Q: What does r²SCAN+rVV10 with HSE06 band edges give for S substituting for Cl (SCl) in C7H6Cl2N4 (P21/c) (Wyckoff 4e, x = 0.39, y = 0.1, z = 0.78)?
A: The unpaired electrons (charge +1) is 0.00, the unpaired electrons (charge 0) is 1 and the unpaired electrons (charge -1) is 0.00.

Q: What does r²SCAN with HSE06 band edges give for H in an interstitial position (H_i) in palmierite-type barium orthovanadate (remark: further charges may be stable)?
A: The unpaired electrons (charge +1) is 0.00, the unpaired electrons (charge 0) is 1 and the unpaired electrons (charge -1) is 0.00.